| compound | space group | case | theory | result | observed |
|---|---|---|---|---|---|
| In2Al | P4/mbm, no. 127 | - | r2SCAN | formation energy per atom 0.09 eV per atom | - |
| Th3SeS2 | P-3m1, no. 164 | - | r2SCAN | calculated density 9.54 g/cm³; decomposition energy ΔE_d (compound minus competing phases) -1 meV atom⁻¹; cohesion energy 6.31 eV per atom; density of states at the Fermi level 0.70 per eV per atom | - |
| γ-caesium lead triiodide | Pnma, no. 62 | - | G0W0 with spin-orbit coupling | calculated E_g 1.97 eV | - |
| CuO (copper monoxide) | R-3c, no. 167 | - | r2SCAN+U+rVV10 | formation energy per atom -0.73 eV per atom | CuO (tenorite, C2/c): formation enthalpy -157.3 kJ/mol (298 K) |
| Gd4NiCr2TiO12 | P-1, no. 2 | - | PBEsol | formation energy per atom -2.87 eV per atom | - |
| SrLa2MnO6 | P2_1, no. 4 | - | r2SCAN+U | volume per atom 14.7 Å3/atom | - |
| Cu4Si3 | I-4m2, no. 119 | - | r2SCAN | volume per atom 14.1 Å3/atom | - |
| ScSbN | P2_1/m, no. 11 | - | r2SCAN+rVV10 | total magnetic moment per atom 0.00 μ_B/atom | - |
| Cr4HfTe5 | P-6m2 | - | r2SCAN | incompressibility 68 GPa | - |
| Bi2Se3 | R-3c | - | G0W0 with spin-orbit coupling | calculated E_g 0.66 eV | Bi2Se3 (tetradymite, R-3m): band gap 0.27 eV (298 K) |
| Sr2RuNbO6 | P-62c, no. 190 | - | r2SCAN | total magnetic moment per atom 0.00 μ_B/atom | - |
| alpha-AgGaO2 | R-3m | - | HSE06 | calculated minimum direct energy gap 3.47 eV; bandgap calculated with spin–orbit coupling (SOC) 2.04 eV | band gap 2.38 eV (α, delafossite); AgGaO2 (β, cristobalite structure, Pna21): band gap 2.18 eV |
| TaNSe | Pmmn | - | B3LYP | formation energy per atom -1.05 eV per atom | - |
| Mn2CoGe | I-4m2, no. 119 | - | r2SCAN | incompressibility 126 GPa | - |
| K2TiO2S | Cmcm, no. 63 | - | r2SCAN | calculated minimum direct energy gap 2.93 eV | - |
| (011)-oriented Fr4RaSr2CaBi4 surface | Pmn2_1, no. 31 | - | r2SCAN+rVV10 | surface energy per unit area 0.36 J m-2 | - |
| Nb3CrMn2AlSi2 | Amm2 | (122) surface | r2SCAN | surface energy per unit area 2.20 J m-2 | - |
| Mn2PdBi2 | P2/m, no. 10 | - | r2SCAN+rVV10 | formation energy per atom -0.18 eV per atom | - |
| HoCr2O5 | P-1, no. 2 | - | r2SCAN+U | volume per atom 11.1 Å3/atom | - |
| InAlAs2 | Pna2_1, no. 33 | - | r2SCAN | calculated density 4.76 g/cm³; decomposition energy ΔE_d (compound minus competing phases) 7 meV atom⁻¹; cohesion energy 3.43 eV per atom | - |
| (100)-oriented W4Al surface | I4/m, no. 87 | - | r2SCAN | WF 4.20 eV | - |
| Nb5Al2C3 | R-3m | - | r2SCAN+DMFT at 600 K with a fixed double counting, paramagnetic | charge gap of the paramagnetic DMFT solution 0.0 eV; DMFT quasiparticle mass enhancement m*/m_b 1.07; DMFT Sommerfeld coefficient per mole of formula units 6.8 mJ/(mol K²); largest instantaneous local magnetic moment along one axis from DMFT 1.69 μB; largest screened local moment along one axis from paramagnetic DMFT 0.04 μB | - |
| BiReO4 | Cmcm, no. 63 | - | r2SCAN | incompressibility 148 GPa | - |
| Zn2O | R-3m | - | r2SCAN | calculated density 6.31 g/cm³; decomposition energy ΔE_d (compound minus competing phases) 265 meV atom⁻¹; cohesion energy 2.75 eV per atom; density of states at the Fermi level 0.08 per eV per atom | - |